Computed values

According to r2SCAN meta-GGA, CsRbLiPO4 (space group Pnma, no. 62) has a magnetization M of 0.00 μ_B/atom.

According to r2SCAN meta-GGA, Ba6ZnSnON (space group P2) has a magnetization M of 0.00 μ_B/atom.

According to r2SCAN meta-GGA, AlVSiO6 (space group I-42d, no. 122) has a magnetization M of 0.00 μ_B/atom.

According to r2SCAN meta-GGA, Li5ScS4 (space group Pmmn, no. 59) has a magnetization M of 0.00 μ_B/atom.

At the r2SCAN meta-GGA level, BiSiAsO5 (space group R3, no. 146) shows a magnetization M of 0.00 μ_B/atom.

At the r2SCAN meta-GGA level, MgZrRu2 (space group Fm-3m, no. 225) shows a magnetization M of 0.00 μ_B/atom.

At the r²SCAN+rVV10 level, In8Bi (space group P-31m) shows a magnetization M of 0.00 μ_B/atom.

At the HSE06 hybrid DFT level, Ti7Sn16TeO48 (space group Cmmm, no. 65) shows a magnetization M of 0.00 μ_B/atom.